Crystal & Space group & System & Theory & Surface energy per unit area [J m-2] \\
\hline
ZnSnBiSb & R3m & (10-14) surface & r2SCAN+rVV10 & 0.55 \\
Al$_{31}$Bi & Pm$\bar{3}$m, cubic & (221) surface plane & DFT-r2SCAN & 0.89 \\
Ge$_3$Pt$_2$ & Pnma, orthorhombic & (310) surface plane & DFT-r2SCAN & 1.12 \\
X2-yttrium orthosilicate & - & (10$\bar{1}$) surface plane & DFT-r2SCAN & 1.10 \\
A15 Nb$_3$Te & - & (310) surface plane & DFT (LDA) & 2.19 \\
Al$_2$C$_2$Cr$_3$Ti & P3m1, trigonal & (0001) surface plane & DFT-r2SCAN & 2.34 \\
Lu$_2$O$_7$Zr$_2$ & C2/m, monoclinic & (132) surface plane & r2SCAN+rVV10 & 1.35 \\
AlInNa$_2$Te$_4$ & I$\bar{4}$, tetragonal & (121) surface plane & r2SCAN+rVV10 & 0.41 \\
CaGa$_2$Te$_4$ & Cccm, orthorhombic & (011) surface plane & r2SCAN+rVV10 & 0.30 \\
yttrium orthoaluminate perovskite & - & (120) surface plane & r2SCAN+rVV10 & 2.07 \\
kappa-phase BHf$_9$W$_4$ & - & (11$\bar{2}$0) surface plane & DFT-r2SCAN & 2.50 \\
Ti3MoAl2 & P-3m1 & (0001) surface & DFT-r2SCAN & 2.41 \\
MoTa$_5$ & P4/mmm, tetragonal & (102) surface plane & DFT-r2SCAN & 2.82 \\
MnPd2 & Cmmm & (131) surface & DFT-r2SCAN & 1.50 \\
Mo$_2$O$_{36}$Sc$_{18}$W & P$\bar{3}$, trigonal & (0001) surface plane & DFT-r2SCAN & 0.84 \\
Ni$_5$Si$_3$ & P6$_3$/mcm, hexagonal & (0001) surface plane, spin-unpolarized & DFT-r2SCAN & 1.57 \\